We ran r2SCAN+U on CoTeO4 in I41md and found that its mass density is 6.22 g/cc, its energy relative to the most stable decomposition products is 40 meV/atom and its DOS at the Fermi level is 0.06 per eV per atom. We ran r2SCAN+rVV10 on ordered In0.5Al0.5F2 in P4/mbm and found that its mass density is 4.50 g/cc, its energy relative to the most stable decomposition products is 42 meV/atom and its atomization energy per atom is 4.85 eV atom⁻¹. We ran r2SCAN+rVV10 on thallium europium selenide (TlEuSe2) in R-3m and found that its mass density is 7.26 g/cc, its energy relative to the most stable decomposition products is 22 meV/atom, its atomization energy per atom is 3.90 eV atom⁻¹ and its DOS at the Fermi level is 0.74 per eV per atom. We ran DFT (PBE) on the Np-Ru-Zn compound NpRu2Zn in R-3m and found that its mass density is 12.24 g/cc, its energy relative to the most stable decomposition products is 153 meV/atom, its atomization energy per atom is 4.91 eV atom⁻¹ and its DOS at the Fermi level is 1.71 per eV per atom.